Simulation summary

When a S substitutional on O (site 3 of 4) in monoclinic ordered CuIn₀.₇₅Ga₀.₂₅O₂ [P2/m, #10] (substituted fraction x = 1/16) is calculated with SevenNet-l3i5 (machine-learned potential), the substitution energy E_sub is 2.44 eV.
When a Sn substitutional on Al (site 1 of 2) in monoclinic CaAl₂O₄ (calcium monoaluminate) [P2₁/m, #11] (substituted fraction x = 1/8) is calculated with DFT-LDA (remark: doubtful: it includes the strain energy of another functional's geometry), the substitution energy E_sub is 6.91 eV.
When a Bi substitutional on Ge in orthorhombic Ta₃GeN [Cmcm, #63] (substituted fraction x = 1/6) is calculated with HSE, the substitution energy E_sub is 3.02 eV.
When an Ag substitutional on Pt (next to 2 In and 10 Pt) in hexagonal Pt₅In [P6̄2m, #189] (substituted fraction x = 1/30) is calculated with SevenNet-0 (machine-learned potential), the substitution energy E_sub is 0.25 eV.
When Bi substituting for Hg in HgZnSe2 [I-42d] (1 in 10) is calculated with DFT-LDA (remark: doubtful: it includes the strain energy of another functional's geometry), the substitution energy E_sub is 1.37 eV.
When a Mn substitutional on Cu (site 3 of 3) in orthorhombic Ca₂Cu₄AlGe₃ [C222, #21] (substituted fraction x = 1/12) is calculated with PET-OMat-S (machine-learned potential), the substitution energy E_sub is 0.69 eV.
We ran GGA-PBEsol on a Mg substitutional on In (site 2 of 2) in orthorhombic In₃BiTe₄ [Pmmn, #59] (substituted fraction x = 1/12) and found that its substitution energy E_sub is -1.03 eV.
When a Ta substitutional on Zr in tetragonal ScZrBi [I4/mmm, #139] (substituted fraction x = 1/10) is calculated with WC (remark: doubtful: it includes the strain energy of another functional's geometry), the substitution energy E_sub is 0.89 eV.
When a K substitutional on La in hexagonal LaAuSi [P6̄m2, #187] (substituted fraction x = 1/8) is calculated with SOGGA, the substitution energy E_sub is 2.72 eV.
When Mo substituting for Mn in Mn2Ga5 [P4/mbm] (1 in 12) is calculated with MACE-MPA-0 (machine-learned potential), the substitution energy E_sub is 0.37 eV.
When a Ga substitutional on Si (next to 1 Ge, 4 Mo, 4 Si and 1 W) in orthorhombic W₂MoGe₃Si₃ [Fmm2, #42] (substituted fraction x = 1/12) is calculated with PET-MAD-S 1.6 (machine-learned potential), the substitution energy E_sub is 0.46 eV.
When an Ag substitutional on Al (site 3 of 3) in orthorhombic RuAl₆ [Cmcm, #63] (substituted fraction x = 1/24) is calculated with BEEF-vdW, the substitution energy E_sub is 0.47 eV.
We ran HSE on N substituting for O (site 2 of 8) in Hf3ZrO8 [Pm] (1 in 16) (remark: doubtful: it includes the strain energy of another functional's geometry) and found that its substitution energy E_sub is 5.21 eV.
When a Pb substitutional on Sb in tetragonal ordered SrPd₂P₁.₅Sb₀.₅ [P4̄m2, #115] (substituted fraction x = 1/4) is calculated with PET-OMAD-S (machine-learned potential), the substitution energy E_sub is 0.68 eV.
When a La substitutional on Sc in trigonal Sc₂C (discandium carbide) [P3̄m1, #164] (substituted fraction x = 1/18) is calculated with GGA-PBEsol, the substitution energy E_sub is 0.95 eV.
When a N substitutional on S (site 4 of 4) in hexagonal TaWV₂S₈ [P6̄m2, #187] (substituted fraction x = 1/24) is calculated with rVV10, the substitution energy E_sub is 1.74 eV.